Simulation summary

Crystal; Space group; System; Method; Remark; Result
manganese aluminum germanide MnAlGe; Pnma; neutral vacant Al site, simulation box of 24 atoms; PBEsol; -; "total magnetic moment per cell 2.999 μB; highest spin magnetic moment among all atomic sites 1.699 μB"
Ga2BN3; Imm2; (100) slab, thickness t = 4.4 Å; HSE06; -; calculated energy band gap 2.3 eV
yttrium silver tin sulfide YAgSn2S4; P2/m; -; MACE-MPA-0 (machine-learned potential); -; ΔE_f -0.8 eV/atom
barium scandium oxide BaScO3; Pm-3m; Hf-on-Sc substitution, substitution level 1/8; r²SCAN; -; "cell parameter a 4.178 angstrom; mean dopant–neighbour distance over the 6 closest atoms 2.074 angstrom; ΔV/V (per-atom volumes) 0.151 %"
iridium nickel silicide IrNi3Si2; Pmc21; neutral vacant Si site (next to 1 Ir and 8 Ni), 24-atom cell, chemical potentials of the pure elements; r²SCAN+SOC; doubtful: it includes the strain energy of another functional's geometry; formation energy E_f 3.3 eV
ordered Mo0.5W0.5InO4; P-1; -; BLYP; -; "density of states within about 0.4 eV of the Fermi energy 0.274 states/eV per atom; degree of spin polarisation around E_F 35.74 %; highest spin magnetic moment among all atomic sites 1.165 μB"
CdZn2STe2; P3m1; -; PBEsol; -; "c13 32.88 GPa; c33 94.50 GPa; c44 18.20 GPa; Poisson's ratio (Hill) 0.320; longitudinal sound velocity v_l (polycrystalline) 3.886 km/s; transverse elastic wave velocity in the polycrystal 2.000 km/s"
CaAl2Si2-type BaMg2As2; -; (11-20) slab, thickness t = 6.7 Å; r²SCAN+rVV10; -; electron affinity (EA) 3.0 eV